orthorhombic Ir5CoAl6 (Cmmm, No. 65) by GGA-PBE => density of electronic states g(E) within roughly 0.4 eV on either side of the Fermi level 0.250 states/eV per atom, spin polarization near EF 26.06 %, highest spin magnetic moment among all atomic sites 0.669 Bohr magnetons
Se (Pm-3m), I substituting for Se, 1 in 64 by RPBE => density of electronic states g(E) within roughly 0.4 eV on either side of the Fermi level 0.524 states/eV per atom
TaVN2 (P-6) by GGA-PBE => density of electronic states g(E) within roughly 0.4 eV on either side of the Fermi level 0.229 states/eV per atom
trigonal CuZnO2 (P3m1, No. 156) by GGA-PBEsol => density of electronic states g(E) within roughly 0.4 eV on either side of the Fermi level 0.766 states/eV per atom
NbWS2Se2 (P-6m2) by rev-vdW-DF2 => density of electronic states g(E) within roughly 0.4 eV on either side of the Fermi level 0.400 states/eV per atom
orthorhombic Fe2PtPd (Cmmm, No. 65), Au on the Pd site, 12.5% Au-doped by GGA-PBEsol => density of electronic states g(E) within roughly 0.4 eV on either side of the Fermi level 0.758 states/eV per atom, spin polarization near EF -46.60 %
cubic HfCoSi (F-43m, No. 216), Ta on the Hf site, substitution level 1/8 by GGA-PBEsol (remark: doubtful) => density of electronic states g(E) within roughly 0.4 eV on either side of the Fermi level 1.013 states/eV per atom, spin polarization near EF -17.28 %, total magnetic moment per cell 4.522 Bohr magnetons
monoclinic Li2MgAg4Zn (C2/m, No. 12) by r²SCAN => density of electronic states g(E) within roughly 0.4 eV on either side of the Fermi level 0.288 states/eV per atom